First-principles data

| crystal | system | method | remark | energy of the transition state relative to the gas-phase reactant [eV] |
|---|---|---|---|---|
| H abstraction from adsorbed Ru(acac)2(CO)2, giving Ru(CH3C(O)CHC(CH2)O)(acac)(CO)2* and H*, on ruthenium(0001) bearing a NH precoverage of 3.8 nm⁻² | 1.59 nm² cell, acac: acetylacetonate | r2SCAN+rVV10//rev-vdW-DF2 | the same calculation in rev-vdW-DF2 missed its lab check on clean surfaces' barriers; any barrier to entering the layer is left out | -2.85 |
| reaction Ru(acac)2(CO)2* → Ru(acac)(CO)2* + acac* on Al-terminated RuAl(100) precovered with 1.9 acac per nm² | 1.61 nm² cell, acac: acetylacetonate | RPBE//rev-vdW-DF2 | the barrier may be far too high, as the path may not begin at the reactant's lowest pose; any barrier to entering the layer is left out | 0.85 |
| reaction Ti(N(CH3)2)2Cl2* → Ti(N(CH3)2)2Cl* + Cl* on Al-terminated γ-TiAl(110) precovered with 7.3 CH3 per nm² | 1.37 nm² cell | rev-vdW-DF2 | this method missed its lab check on clean surfaces' barriers; the barrier may be far too high, as the path may not begin at the reactant's lowest pose; the surface itself rearranges; counts from the reactant's rearranged layer; any barrier to entering the layer is left out | 0.21 |
| CH3OH* → CH3O* + H* on acac-precovered Mo(110) (2.3 acac/nm²) | 1.75 nm² cell, acac: acetylacetonate | r2SCAN+rVV10//rev-vdW-DF2 | the same calculation in rev-vdW-DF2 missed its lab check on clean surfaces' barriers; the layer has a lower arrangement that the search missed; the barrier may be too high, as the path starts above the reactants' lowest state; any barrier to entering the layer is left out | -0.50 |
| dissociation of adsorbed HCOOH into adsorbed COOH and H on Ir(111) at an EtCp precoverage of 1.9 nm⁻² | 1.61 nm² cell | optB88-vdW//rev-vdW-DF2 | the same calculation in rev-vdW-DF2 missed its lab check on clean surfaces' barriers; any barrier to entering the layer is left out | -0.10 |
| Si3H8* → SiH3SiH2* + SiH3* on C54-TiSi2(111) (Si-terminated) with 10.3 CH3/nm² preadsorbed | 1.36 nm² cell | optB88-vdW//rev-vdW-DF2 | the same calculation in rev-vdW-DF2 missed its lab check on clean surfaces' barriers; the layer has a lower arrangement that the search missed; the surface itself rearranges; may include a further rebuilding of the surface; only an estimate, as no saddle converged | 2.40 |
| the reaction Ni(CO)4* → Ni(CO)3* + CO* on Si-terminated NiSi2(111) precovered with 5.2 CO per nm² | 1.15 nm² cell | RPBE//rev-vdW-DF2 | the surface itself rearranges; any barrier to entering the layer is left out | 1.68 |
| reaction Co(tmeda)Cl2* → Co(CH3N(CH2)CH2CH2N(CH3)CH3)Cl2* + H* on Si-terminated CoSi2(111) precovered with 8.1 H per nm² | 1.49 nm² cell, tmeda: tetramethylethylenediamine | optB88-vdW//rev-vdW-DF2 | the same calculation in rev-vdW-DF2 missed its lab check on clean surfaces' barriers; the layer has a lower arrangement that the search missed; the barrier may be far too high, as the path may not begin at the reactant's lowest pose | -0.29 |
| decomposition of surface-bound SiH4 to surface-bound SiH3 and H on Si-terminated MnP-type RhSi(011) (b < a < c) bearing a Cl precoverage of 8.8 per nm² | 1.58 nm² cell | optB88-vdW//rev-vdW-DF2 | the same calculation in rev-vdW-DF2 missed its lab check on clean surfaces' barriers; any barrier to entering the layer is left out; the saddle is mainly another motion than the bond's breaking | 0.14 |
| reaction Ni(Me-amd)2* → Ni(CH3NC(CH3)NCH2)(Me-amd)* + H* on Al/Ni-terminated NiAl(110) precovered with 12.2 Al per nm² | 1.64 nm² cell, Me-amd: N,N'-dimethylacetamidinate | RPBE//rev-vdW-DF2 | the surface itself rearranges | -1.04 |
| decomposition of N2H4* into NH2NH* and H* over Rh(211) with MeCp preadsorbed at 1.7 × 10¹⁴ cm⁻² | 1.78 nm² cell | r2SCAN+rVV10//rev-vdW-DF2 | the same calculation in rev-vdW-DF2 missed its lab check on clean surfaces' barriers; the layer has a lower arrangement that the search missed; any barrier to entering the layer is left out; the slab's lower magnetic state isn't used | -0.97 |
| reaction Ni(CH2CHCH2)(Cp)* → Ni(CH2CHCH)(Cp)* + H* on Ni/Si-terminated NiSi(111) precovered with 4.3 I per nm² | 1.16 nm² cell | rev-vdW-DF2 | this method missed its lab check on clean surfaces' barriers; the layer rearranges into a higher form than its reference, and a lower one may exist; any barrier to entering the layer is left out | 0.20 |